Computed values

| Crystal | Symmetry | Functional | Result |
|---|---|---|---|
| O21S6Sb2 | P-1, #2 | DFT-HSE06 | calculated electronic band gap 5.98 eV |
| B3W2 | Imm2, #44 | DFT-r2SCAN | bare plasma frequency ωpl 5.61 eV; RMS Fermi velocity 6.81 ×10⁵ m/s; interconnect figure of merit ρλ 11.0 ×10⁻¹⁶ Ω m²; minimum plasma frequency 5.40 eV; plasma frequency along the direction where it is highest 5.80 eV; product of resistivity and electron mean free path along the most favourable axis 10.0 ×10⁻¹⁶ Ω m² |
| AuBa8Mg2 | C2/m, #12 | DFT-r2SCAN | Ba-5d N(EF) per eV per Ba atom 0.85; Au-5d N(EF) per eV per Au atom 0.043 |
| In8MgPd6 | R-3, #148 | DFT-r2SCAN | elastic constant C15 -2.0 GPa |